First-principles data

Within r2SCAN, harmonic, NaTl2ScF6 (Fm-3m) is found to have an RMS displacement of F along one axis at 298 K (r2SCAN) of 0.171 angstrom.